DFT results

| Crystal | Functional | Remark | Result |
|---|---|---|---|
| Pb₂O₃ (101̄) [P2₁/c] deposited on Na₂Se (110) [Fm3̄m] | r2SCAN+rVV10 with HSE06 band edges | - | valence band lineup (film measured from the substrate) -0.29 eV; conduction band lineup (film measured from the substrate) -1.25 eV |
| monolayer SnS on NbS2 | r2SCAN+rVV10 with HSE06 band edges | this method failed a lab check: a barrier's change between two contacts, against spectra | ΦBn 1.894 eV; ΦBp 0.244 eV |
| AlInAs₂ (112) [P4̄m2] [zincblende (110)]/Y₂O₃ (110) [Ia3̄] stack | r2SCAN+rVV10 | - | work per unit area to separate the interface into two free surfaces 0.93 J m-2; shortest interatomic distance across the interface 1.78 Å; interface dipole barrier 2.35 eV |
| Pm-3m Ti3AlN(110) on Pnma CaSnO3(001) | r2SCAN+rVV10 | - | shortest interatomic distance across the interface 1.88 Å; interface dipole barrier 0.66 eV |